When MnGa2O4 (I-4) is calculated with r2SCAN+U, the O 2p PDOS per atom integrated over occupied states is 5.0 and the oxygen 2p band centre (filled states only, valence band top at zero) is -3.12 eV.

We ran r²SCAN on rhombohedral AgRh2Y4 (R-3m) and found that its mean Bader basin volume V_Bader of Y is 17.3 Å3, its mean Bader basin volume V_Bader of Rh is 35.1 Å3 and its mean Bader basin volume V_Bader of Ag is 25.2 Å3.

We ran r²SCAN on triclinic C16H12N2NiO8S4 (P-1) and found that its non-SOC r2SCAN band gap is 1.30 eV.

We ran r2SCAN+U on monoclinic VFe3Zn2O8 (C2/m) and found that its Zn 3d PDOS per atom integrated over occupied states is 9.9, its zinc 3d band centre (filled states only, valence band top at zero) is -5.84 eV, its Fe 3d PDOS per atom integrated over occupied states is 5.7, its iron 3d band centre (filled states only, valence band top at zero) is -6.94 eV, its V 3d PDOS per atom integrated over occupied states is 3.1 and its vanadium 3d band centre (filled states only, valence band top at zero) is -2.41 eV.

When KHPO3F (P21) is calculated with r²SCAN, the slope of Eg versus pressure is 136 meV/GPa, the computed band gap volume deformation potential is -2.86 eV, the computed logarithmic volume derivative of the minimum direct bandgap is -2.86 eV and the bulk modulus B is 21.0 GPa.

We ran r²SCAN on tetragonal PdNiLaGe2 (I-4m2) and found that its average Bader charge of La is 1.58 e, its average Bader charge of Ni is -0.24 e, its average Bader charge of Pd is -0.68 e and its average Bader charge of Ge is -0.33 e.

When monoclinic Cu5SnO10B2 (P21/c) is calculated with r2SCAN+U, the magnitude of the Cu spin magnetic moment with spin-orbit coupling is 0.70 μB and the net spin magnetisation including spin-orbit coupling is 1.00 μB per formula unit.

When tetragonal AlHf2 (I4/mcm) is calculated with r²SCAN, the formation energy per atom is -0.31 eV per atom.

We ran r2SCAN+rVV10 on C6H10O5 (C2) and found that its me* is 14.00 mₑ.

When CePu4Co3 (P4/mbm) is calculated with r²SCAN, the plasma frequency is 1.47 eV, the square root of the mean-square Fermi velocity is 1.23 ×10⁵ m/s, the ρ·λ is 31.7 ×10⁻¹⁶ Ω m², the ħω_p,min is 1.42 eV, the ωp,max is 1.55 eV and the resistivity–mean free path product along the best axis is 31.4 ×10⁻¹⁶ Ω m².

When orthorhombic AlYbPO (Pmc21) is calculated with r²SCAN, the main component Vzz of the EFG tensor at O is 3.90 ×10²¹ V/m², the ηQ(O) is 0.70, the size of the O NMR quadrupolar coupling CQ is 2.41 MHz and the max. NQR freq. (O) is 0.670 MHz.

When orthorhombic Ru4FeTa3 (Pmmm) is calculated with r²SCAN, the mean Bader basin volume V_Bader of Ta is 13.0 Å3, the mean Bader basin volume V_Bader of Fe is 11.4 Å3 and the mean Bader basin volume V_Bader of Ru is 17.6 Å3.

We ran r²SCAN on monoclinic CaTl2Na3O6 (C2/m) and found that its mean atomic volume is 13.5 Å^3/atom.

When monoclinic CrCu2Cs2Te4 (C2/m) is calculated with r2SCAN+rVV10, the mean Bader basin volume V_Bader of Cs is 36.6 Å3, the mean Bader basin volume V_Bader of Cu is 15.0 Å3, the mean Bader basin volume V_Bader of Cr is 12.6 Å3 and the mean Bader basin volume V_Bader of Te is 37.8 Å3.

When orthorhombic Na3B6O10Cl (P212121) is calculated with r²SCAN, the me*[100] is 0.56 mₑ, the me* along b is 0.60 mₑ and the electron m* (∥ c) is 0.63 mₑ.

We ran r²SCAN on MoZn13 (C2/m) and found that its Mo 4d PDOS per atom integrated over occupied states is 6.5, its normalized first moment of the occupied Mo 4d projected density of states about EF is -2.05 eV, its Zn 3d PDOS per atom integrated over occupied states is 10 and its normalized first moment of the occupied Zn 3d projected density of states about EF is -7.66 eV.